First-principles data

At the r2SCAN+rVV10 level, SF₆/monolayer WS₂, freestanding (intact molecule, surface coverage 0.72 nm^-2) shows a shortest nonbonded distance from adsorbate F to surface S of 3.38 Å and a largest change in S-F bond length on adsorption of -0.001 Å.